DFT results

| Crystal | Space group | Theory | Remark | Magnetic moment per atom [μB/atom] |
|---|---|---|---|---|
| NbOsLi$_2$O$_6$ | R$\bar{3}$ | r2SCAN | - | 0.00 |
| tetragonal samarium vanadate | I4$_1$/amd | r2SCAN | 4f moments left out | 0.00 |
| Fe2VO5F | Cc | r²SCAN+U | - | 0.00 |
| Zn$_4$NaAs$_3$ | R$\bar{3}$m | r²SCAN+rVV10 | - | 0.00 |
| AcHgN | C2/m | r²SCAN+rVV10 | - | 0.00 |
| WScO$_4$ | C2/m | r2SCAN | - | 0.00 |
| KN$_3$ (potassium azide) | P3$_1$21 | PBE0 | - | 0.00 |
| GaLi$_3$P$_2$ | Cmce | r²SCAN+rVV10 | - | 0.00 |
| NiBaH$_3$ | P6$_3$/mmc | r2SCAN | - | 0.00 |
| TeS$_5$ | C2 | r²SCAN+rVV10 | - | 0.00 |
| AgMnLi$_2$P$_2$ | I$\bar{4}$2d | r2SCAN | - | 0.67 |
| Ir$_2$AcP$_2$ | P4/nmm | r2SCAN | - | 0.00 |